Calculated properties

## oxygen vacancy near the a-Al2O3/a-SiO2 interface, within non-crystalline Al2O3, 1.2 Å from interface no. 1
TASK results
remark: one site in one model; shallow levels aren't counted; the defect moves or rebonds away from this site; includes a wider rearrangement of the stack; a lower structure may be missing
stable charge state with the Fermi level at the conduction band minimum of a-Al2O3: -2 e

## tetragonal IrO2 in P42/mnm, No. 136, sulfur trapped by the iridium vacancy, S coordinated by 3 O
r2SCAN results
ħω_min of the three S normal modes (frozen host): 50 meV
ħω_2 of S in the frozen host (ω_1 ≤ ω_2 ≤ ω_3): 53 meV
highest vibrational mode energy ħω of S (host atoms fixed): 56 meV

## (0001)-oriented GaN whose top Ga sites are 75% NH2-covered and otherwise NH3-covered, etch step *Ga + *NH2 + HBr(g) → *Ga-Br + NH3(g) (HBr turning NH2 into NH3), cell area 1.05 nm²
HSE06-D3(BJ)//r2SCAN+rVV10 results
remark: not checked against measurements; a higher saddle may lie on the way; the polar slab has an unscreened field; the saddle covers only a later part of the step; the saddle covers only part of the step; the saddle may be that of another motion
reverse barrier from the adsorbed products: 0.91 eV

## zinc-blende InP in F-43m, P on In's site next to P on In's site, in its lowest form at each charge
r2SCAN results
ΔV_rel (q = +2, E_F = E_V): -27.0 Å^3
defect relaxation volume in charge state +2 at E_F = E_CBM: 0.3 Å^3
(dE_f/dε_∥)_min over orientations, (001) biaxial strain, tension positive, q = +2, E_F = E_VBM: -12 meV/%
biaxial strain coefficient of the defect formation energy ((001) plane, tensile positive), highest value over all orientations, charge state +2, Fermi energy at the valence-band edge: 163 meV/%
dE_f/dε for uniaxial stress ∥ [110] (ε > 0 in tension, q = +2, E_F = E_VBM, min. over orientations): -100 meV/%
max ∂E_form/∂ε for [110] uniaxial stress, tension positive, maximum taken over orientations, charge state q = +2, ε_F = VBM: 97 meV/%

## In-Zn-O in the amorphous phase (In:Zn at. ratio 5:1), O atom (bonded to 4 In; 3.31 Å from the defect) at interstitial H (charge +1; as a hydroxyl; nearest metals In at 2.6 Å, In at 2.7 Å, In at 2.8 Å, In at 2.9 Å and In at 3.0 Å)
r2SCAN results
remark: such values missed their lab check; a learned potential made the glass; the sign means little, as η is near 1
¹⁷O C_Q: 2.26 MHz
electric field gradient asymmetry parameter: 0.95

## amorphous In-Ga-Zn oxide (In:Ga:Zn = 1:3:2), In atom (bonded to 6 O; 2.83 Å from the defect) at interstitial H (charge +1; as a hydroxyl; nearest metals Ga at 2.3 Å, Zn at 2.4 Å, Zn at 2.4 Å, Ga at 2.7 Å and Zn at 2.7 Å)
r2SCAN results
remark: not checked against measurements; a learned potential made the glass; without the cell's charged background, about 0.2 eV higher per unit of positive charge; with the core hole its sign may differ
initial-state In 1s core-level binding energy shift relative to the In average in the defect-free film: -0.38 eV
initial-state In 1s core-level shift (CLS) from the same atom's binding energy in the pristine structure: 0.03 eV

## In-Zn-O in the amorphous phase (In:Zn at. ratio 1:2), O atom (bonded to 4 Zn at 1.93 to 2.03 Å), pristine, quenched model 7
r2SCAN with semicore states results
remark: such values missed their lab check; a learned potential made the glass
¹⁷O C_Q: -2.67 MHz

## detachment of CH3 from surface-bound Al(CH3), with both CH3 and Al staying adsorbed, on Al/Ru-terminated RuAl(110)
rev-vdW-DF2 results
remark: this method puts whole depositions too far uphill
energy change of the surface reaction, each species adsorbed on its own: 0.32 eV

## a-GeSe2, reaction Ge-Se + HCl → Ge-Cl + H-Se of one molecule with one Ge-Se bond, one typical bond, r = 2.36 Å, θ(Ge–Se–Ge) = 102°, nearest neighbors of attacked Ge: 4 Se, of leaving Se: 2 Ge
PBE0-D3(BJ) on r2SCAN+rVV10 geometries results
remark: the same calculation in r2SCAN+rVV10 missed its lab check on reaction energies; a learned potential made the glass
E(product) − E(empty glass) − E(free molecule): 0.27 eV

## O diffusion along the Ir Σ5(001) twist GB (fcc)
PBEsol results
remark: the same calculation in r2SCAN missed its lab check
E_m of interstitial O along [310]: 1.63 eV
E_m of interstitial O along [-130]: 1.63 eV

## anatase TiO2 in I41/amd, No. 141, N_O–F_O, q = 0, point group Cs
HSE06 at r2SCAN's lattice results
⟨d(N–Ti)⟩ over 3 Ti neighbors of the defect N: 1.898 Å
⟨d(F–Ti)⟩ over 2 Ti neighbors of the defect F: 2.066 Å

## 3C-SiC in F-43m, P on Si's site next to a vacancy of C, 3C polytype, charge 0, spin 1/2, about Cs symmetry
PBEsol on HSE06 geometries results
remark: another electronic state than HSE06's
integrated spin density summed over all C sites: 0.27 electrons
integrated spin density summed over all P sites: 0.01 electrons
integrated spin density summed over all Si sites: 0.72 electrons

## gaseous W(CO)4(NMe3), name: tetracarbonyl(trimethylamine)tungsten
ωB97M-V//ωB97X-D3(BJ) results
energy change of the cation on relaxation from the neutral geometry (with rearrangement): -0.36 eV
anion energy change on optimisation from the neutral molecule's geometry: -0.34 eV

## clausthalite (PbSe), O_Se center, μ_i = μ_i(pure element) for every species
rev-vdW-DF2 with HSE06 band edges results
remark: not checked against measurements
formation energy for E_F in the middle of the band gap: -0.37 eV
equilibrium charge state for a mid-gap Fermi level: 0.00 e

## low quartz SiO2(0001) with 9.7 F per square nanometre, cell area 1.44 nm²
HSE06//r2SCAN+rVV10 results
energy of the highest occupied electronic state in the slab's upper half, with the vacuum level at zero: -10.51 eV
conduction band edge of the slab's upper half on the absolute (vacuum) scale: -1.88 eV

## fluorinated monoclinic ZrO2(-111), with 18.0 F per nm², ligand transfer F* + BBr3 → Br* + BFBr2, which hands Br to a top Zr atom (originally bonded to 5 F and 3 O), 1.33 nm² cell
ωB97M-V//r2SCAN+rVV10 results
remark: not checked against measurements; includes a rearrangement after desorption; the starting site has a lower form; the surface is metastable, as it has a lower form
energy change on desorption of the gaseous product: -0.02 eV

## aqueous H2O2 oxidation of the Si-C bond in a Si(OSiH3)(OH)2-CH3 cluster representing low-k SiCOH, multistep oxidation in 1 M etchant with 3 extra explicit solvent waters
LC-ωPBE-D3(BJ)/SMD//B3LYP-D4 results
remark: this method missed its lab check
Gibbs free energy of the reactant complex relative to the separated reactants at 25 °C: 21.2 kJ mol⁻¹
G(adduct intermediate) − G(separated reactants) at 25 °C: 101.9 kJ mol⁻¹
Gibbs energy of the second transition state relative to the separated reactants (C-O forms, Si-C breaks and O-O breaks, 25 °C): 195.7 kJ/mol
Gibbs free energy of the product complex relative to the separated reactants at 25 °C: -316.8 kJ mol⁻¹

## the reaction SiH2I2* → SiHI2* + H* on Co/Si-terminated CoSi(100) precovered with 3.2 Me-amd per nm², 1.56 nm² cell, Me-amd: N,N'-dimethylacetamidinate
r2SCAN+rVV10//rev-vdW-DF2 results
remark: the same calculation in rev-vdW-DF2 missed its lab check on clean surfaces' barriers; it may split as it lands; the layer has a lower arrangement that the search missed; the barrier may be too low, as DFT didn't follow the whole path; the slab's lower magnetic state isn't used
forward barrier E_a,fwd, referenced to the adsorbed reactant: 0.30 eV

## CH3Br adsorbed on the W (110) facet
detailed balance with unit sticking on optB88-vdW//rev-vdW-DF2 results
remark: the same calculation in rev-vdW-DF2 missed its lab check on binding energies
common logarithm of the desorption rate coefficient k_des in s⁻¹ at 200 °C: 6.9
common logarithm of the desorption rate coefficient k_des in s⁻¹ at 300 °C: 8.2
common logarithm of the desorption rate coefficient k_des in s⁻¹ at 400 °C: 9.2

## θ-Al2O3 in C2/m, Mg on Al's site next to N on O's site, charge +1, spin 1/2, on the O site with 3 Al at a mean 1.83 Å and the Al site with 6 O at a mean 1.93 Å, about C1 symmetry, nucleus: Al with 3 O at 1.72 to 1.76 Å and 1 N at 1.91 Å, 1.91 Å from the atom with the most spin
PBEsol on HSE06 geometries results
remark: the isotropic part lacks core polarization
²⁷Al Fermi contact coupling A_iso: -21.3 MHz
b(²⁷Al) = (A_∥ − A_iso)/2: 1.34 MHz

## slab model of the monoclinic ZrO2 (001) surface (P21/c, free-standing, 6 cation layers), 2×1 lateral cell (54 Å²), no adsorbates, 1 substitutional Ge at Zr sites, dopants in the subsurface cation layer
one-shot HSE06 on r2SCAN+rVV10 orbitals and geometries results
remark: the same calculation in r2SCAN+rVV10 missed its lab check; the doped film is only metastable with the dopants in the middle
segregation energy of Ge from the film's middle, negative if favorable: -0.312 eV per Ge

## β-Si3N4(0001) terminated with 6.0 NH2 and 6.0 NH groups per nm², reaction N-SiH2(NH2)* + NH3 → N-SiH(NH2)2* + H2 (co-reactant's ligand exchange; following N-H* + SiH2(NEt2)2 → N-SiH2(NEt2)* + HNEt2 and then N-SiH2(NEt2)* + NH3 → N-SiH2(NH2)* + HNEt2; the grafted Si is bonded to one NH of the surface), simulation cell of area 1.50 nm²
HSE06-D3(BJ)//r2SCAN+rVV10 results
remark: not checked against measurements
binding energy of the reactant to the surface (negative if bound): -0.41 eV
reaction energy from separated reactants to separated products: -0.43 eV
overall reaction energy at the most favourable site found (isolated reactants → isolated products): -0.51 eV
energy change on going from infinitely separated reactants to surface-bound products, before any desorb: -0.51 eV
energy required to desorb the gaseous product: 0.08 eV

## clean AlN(0001) (2×2) Al-adatom surface, reaction NH2N(CH3)2(g) → NH2* + N(CH3)2* (dissociative adsorption; NH2 goes to the Al rest atom and N(CH3)2 to the Al adatom) at an adatom and the nearest rest atom (bare Al and bare Al), simulation cell of area 1.00 nm²
r2SCAN+rVV10 results
N-Al distance at the transition state (a bond that the reaction forms, shorter of two): 2.00 Å
N-Al distance at the transition state (a bond that the reaction forms, longer of two): 2.03 Å
N-N distance at the transition state (a bond that the reaction breaks): 1.77 Å
lower bound on the magnitude of the TS imaginary frequency: 1015 cm⁻¹

## pristine Au(111) surface, etch step CF4(g) → CF3 (on 1 Au) + F (on 3 Au) (CF4 breaking its C-F bond), cell area 1.16 nm²
r2SCAN+rVV10 results
Bader charge on the reacting Au atom in the transition state: 0.12 e
Bader charge on the reacting C atom in the transition state: 2.10 e
Bader charge on the reacting F atom in the transition state: -0.65 e